Q: What does transition-state theory on rev-vdW-DF2//r²SCAN+rVV10 (no better than guessing on published processes) give for the initial uptake of bis(cyclopentadienyl)ruthenium after the inhibitor (dimethylamino)trimethylsilane (100 Pa; a full layer wherever it stays) on bare Ru(0001) versus methylated amorphous SiO2 (a model of SiOCH), with 2.8 Si-CH3 and 1.4 OH per nm² (P_prec = 10 Pa) (remark: this method missed its lab check on sticking probabilities; first steps on ideal surfaces, not a film's selectivity; one patch of a glass that a learned potential made; the slab may have a lower form; this approach missed its lab check on selectivity; uptake on Ru(0001) may be too high)?
A: The log10 of the uptake rate on Ru(0001) over that on SiOCH (150 °C) is 27.7, the log10 of the uptake rate on Ru(0001) over that on SiOCH (250 °C) is 21.5 and the log10 of the uptake rate on Ru(0001) over that on SiOCH (350 °C) is 17.4.